Simulation summary

With r²SCAN+rVV10, we obtain for a Cl atom (in ClH2Si; bonded to Si) of reacted SiH2Cl2 (split into ClFH2Si (with F from the slab, with no bond to the surface) and Cl (on Al)) on AlN(10-10), with one F on each top Al and one H on each top N (surface coverage 1.08 nm⁻²) (remark: other products may be lower) a bond distance R(Cl–Si) of 2.04 Å and a vertical distance above the highest heavy atom of the adsorbate-free surface of 1.9 Å.